First-principles data

* low-density a-InGaZnO₄ model with ρ = 4.75 g·cm⁻³, Ga atom (bonded to 4 O; 3.14 Å from the defect) at interstitial H (charge -1; as a hydroxyl; nearest metals Zn at 2.6 Å, Zn at 2.6 Å, In at 2.7 Å, Ga at 2.8 Å and Ga at 3.1 Å): r2SCAN (remark: not checked against measurements; a learned potential made the glass; metals trap two of the electrons, and in HSE06 such forms are almost never as stable as charge +1; without the cell's charged background, about 0.2 eV higher per unit of positive charge; with the core hole its sign may differ) initial-state Ga 1s core-level binding energy shift relative to the Ga average in the defect-free film -0.11 eV, defect-induced initial-state shift in the Ga 1s binding energy of the same atom -0.01 eV